Calculations on Lu6CaRb7F27 (Immm, orthorhombic) with r2SCAN meta-GGA (remark: without LO-TO splitting) yield a maximum zone-center phonon frequency (no LO-TO splitting) of 545 cm⁻¹.

With r2SCAN+rVV10, we obtain for SnBeLiF7 (P21/c, monoclinic) (remark: without LO-TO splitting) a maximum zone-center phonon frequency (no LO-TO splitting) of 1017 cm⁻¹.

With r2SCAN meta-GGA, we obtain for LuSbO4 (P2/c) (remark: without LO-TO splitting) a maximum zone-center phonon frequency (no LO-TO splitting) of 753 cm⁻¹.

Calculations on MgCuCsS2 (I-4m2, tetragonal) with r2SCAN meta-GGA (remark: without LO-TO splitting) yield a maximum zone-center phonon frequency (no LO-TO splitting) of 353 cm⁻¹.